{"compound": "AgTlAt2", "space_group": "I4/mcm", "method": "r2SCAN+rVV10", "m* of holes parallel to the (001) plane [m_e]": 1.1, "hole mass parallel to the c-axis [m_e]": 0.60}
{"compound": "ZrV3B4", "space_group": "Pmm2", "method": "r2SCAN", "average Bader charge of Zr [e]": 1.40, "average Bader charge of V [e]": 1.01, "average Bader charge of B [e]": -1.11}
{"compound": "CsIn5Br6", "space_group": "C2/m", "method": "r2SCAN+rVV10", "mh* at 4° from [101] [m_e]": 0.33, "hole effective mass along the b axis [m_e]": 0.67, "mh* at 4° from [10−1] [m_e]": 2.4}
{"compound": "Ba3Pd4In2", "space_group": "C2/m", "method": "r2SCAN", "reflectivity (450 nm) [%]": 43, "reflectivity (550 nm) [%]": 48, "reflectivity (633 nm) [%]": 51, "reflectivity (650 nm) [%]": 52}
{"compound": "Y2HfO5", "space_group": "Cmcm", "method": "r2SCAN", "C44 [GPa]": 65.3, "C55 [GPa]": 68.7, "C66 [GPa]": 15.9}
{"compound": "Zr8Co2Ni", "space_group": "C2/m", "method": "r2SCAN", "normalized volume derivative of the magnetic moment, (V/M)(dM/dV)": 5.04, "incompressibility K [GPa]": 109}
{"compound": "NbNiCuIn", "space_group": "F-43m", "method": "r2SCAN", "wavelength of the reflectance dip [nm]": 410, "dip reflectance [%]": 45}
{"compound": "CeRhSiH", "space_group": "P4/nmm", "method": "r2SCAN", "formation energy from the elements [eV atom⁻¹]": -0.97}
{"compound": "lanthanum tetraphosphate", "space_group": "C2/c", "method": "HSE06", "calculated minimum direct energy gap [eV]": 7.24, "calculated band-gap energy (incl. SOC) [eV]": 7.20}
{"compound": "MgRh14Ir", "space_group": "P4/mmm", "method": "r2SCAN", "Im ε_inter at ħω = 0.5 eV": 211, "Im ε_inter at ħω = 0.75 eV": 107, "Im ε_inter at ħω = 1 eV": 77, "Im ε_inter at ħω = 1.25 eV": 65, "Im ε_inter at ħω = 1.5 eV": 52, "Im ε_inter at ħω = 2 eV": 27}
{"compound": "KSb2F7", "space_group": "P2_1/c", "method": "r2SCAN+rVV10", "F 2p orbital occupancy per atom": 5.6, "occupied F 2p band centre relative to the VBM [eV]": -3.34}
{"compound": "Ba5Sr5Mg2", "space_group": "C2/m", "method": "r2SCAN", "closest Sr–Mg contact distance [Å]": 3.62, "closest Ba–Mg contact distance [Å]": 3.88, "closest Ba–Sr contact distance [Å]": 3.97, "nearest-neighbour spacing d(Sr–Sr) [Å]": 4.35}
{"compound": "Sr2RuZn6", "space_group": "P-3m1", "system": "99Ru Mössbauer spectrum", "method": "r2SCAN", "Ru Mössbauer shift δ (w.r.t. Ru metal) [mm/s]": -0.41, "Ru Mössbauer quadrupole coupling constant e²qQ [mm/s]": 0.04, "electric field gradient Vzz at Ru [×10²¹ V/m²]": 0.57, "ruthenium electric field gradient (EFG) asymmetry parameter": 0.00}
{"compound": "C5H7Cl3O", "space_group": "P21/c", "method": "r2SCAN + SOC", "spin splitting ΔEVB [meV]": 0.00, "valence-band spin-splitting strength αv [eV Å]": 0.00, "CB spin splitting [meV]": 0.00, "spin-splitting strength α in the conduction band [eV Å]": 0.00}
{"compound": "C24H30Cl2N2O6", "space_group": "P-1", "method": "HSE06", "calculated minimum direct energy gap [eV]": 4.75, "calculated band-gap energy (incl. SOC) [eV]": 4.71}
{"compound": "Sr3Al2Sb4", "space_group": "C2/m", "method": "HSE06", "calculated VBM–CBM gap [eV]": 0.00}
{"compound": "Ca11Mn2N10", "space_group": "Cm", "method": "r2SCAN", "opposite-spin valence band edge below the VBM [eV]": 0.31, "fully spin-polarised energy range at the bottom of the conduction band [eV]": 0.59}
{"compound": "FeIrP", "space_group": "F-43m", "method": "r2SCAN", "normalized volume derivative of the magnetic moment, (V/M)(dM/dV)": 2.39, "incompressibility K [GPa]": 200}
{"compound": "FrGaH4", "space_group": "P4_2/nmc", "method": "r2SCAN", "m* of holes parallel to the (001) plane [m_e]": 2.2, "hole mass parallel to the c-axis [m_e]": 6.8}
{"compound": "Mg3Zn2Ga", "space_group": "P4/mmm", "method": "r2SCAN", "absorption cross section per unit volume of a small sphere in water from 400 to 700 nm [μm²/μm³]": 9.3, "absorption cross section per unit volume of a small sphere in water from 700 to 1350 nm [μm²/μm³]": 0.78}
{"compound": "ZrNbC2", "space_group": "R-3m", "method": "r2SCAN", "Im ε_inter at ħω = 0.5 eV": 57, "Im ε_inter at ħω = 0.75 eV": 18, "Im ε_inter at ħω = 1 eV": 10, "Im ε_inter at ħω = 1.25 eV": 8.4, "Im ε_inter at ħω = 1.5 eV": 6.8, "Im ε_inter at ħω = 2 eV": 5.9}
{"compound": "Sc2Hf2N3", "space_group": "C2/m", "method": "r2SCAN", "Fermi-level DOS projected onto Sc 3d orbitals (per eV per Sc atom)": 0.38, "Fermi-level DOS projected onto Hf 5d orbitals (per eV per Hf atom)": 0.63, "Fermi-level DOS projected onto N 2p orbitals (per eV per N atom)": 0.071}
{"compound": "Cs4As2S5", "space_group": "Cm", "method": "HSE06", "calculated VBM–CBM gap [eV]": 3.01}
{"compound": "LaIrAl3", "space_group": "I4mm", "method": "r2SCAN", "ħω_p [eV]": 4.63, "vF,rms [×10⁵ m/s]": 5.49, "interconnect figure of merit ρλ [×10⁻¹⁶ Ω m²]": 13.1, "minimum plasma frequency [eV]": 3.55, "maximum plasma energy ħω_p [eV]": 5.08, "ρλ product along the best axis [×10⁻¹⁶ Ω m²]": 10.7}